First-principles data

Compound, Case, Theory, Remark, Result
Si(110) with a single fluorine atom chemisorbed on each first-layer silicon atom, "etch step (*Si)SiF3 + F2(g) → *SiF + SiF4(g) (F2 breaking the last Si-Si back bond; once the site has reacted with 2 F2), simulation cell of 1.25 nm²", r2SCAN+rVV10, may include the relief of strain in an etched pit, equilibrium length of the product's new Si-F bond 1.62 angstrom
"a-Si2N2O slab carrying 1.7 NH2, 3.4 OH and 3.4 NH per nm² of surface", "etch step (*N)(*O)2Si(NH2) + HF(g) + NH3(g) → (*N)(*O)2SiF + NH3(g) + NH3(g) (HF replacing NH2, with NH3 as the proton's relay), Si site with initial bond lengths Si-O 1.63, 1.64 Å and Si-N 1.71, 1.72 Å, breaking the 1.71 Å bond, 1.18 nm² cell", r2SCAN+rVV10, "its edge-sharing tetrahedra may be unusually reactive; one patch of a glass that a learned potential made; one site of one small amorphous model; the surface is metastable, as it has a lower form", equilibrium length of the product's new Si-F bond 1.59 angstrom
α-cristobalite SiO2(101) with 4.9 Cl per nm², "etch step (*O)3SiCl + HF(g) → (*O)2SiClF + *OH (HF breaking the Si-O back bond), 1.63 nm² cell", r2SCAN+rVV10, -, equilibrium length of the product's new Si-F bond 1.59 angstrom; equilibrium length of the product's new O-H bond 0.96 angstrom